At the r2SCAN+U level, DyV8O12 in I4_1/amd shows a shear modulus of 48 GPa and a Young's modulus of 133 GPa.